Calculated properties

Compound; Symmetry; Theory; Result
Zr3RhPt2ZnAl2; Amm2; DFT (r2SCAN); "density of states at the Fermi energy including spin-orbit interaction 0.57 per eV per atom; atomisation energy per atom including spin-orbit effects 5.54 eV atom⁻¹"
La2Au4SnSb; P-3m1; DFT (r2SCAN); density of states at the Fermi energy including spin-orbit interaction 0.37 per eV per atom
Fe5Pd6Pt; Immm; DFT (r2SCAN); density of states at the Fermi energy including spin-orbit interaction 0.58 per eV per atom
Sc5PTe4; R-3m; DFT (r2SCAN); density of states at the Fermi energy including spin-orbit interaction 0.62 per eV per atom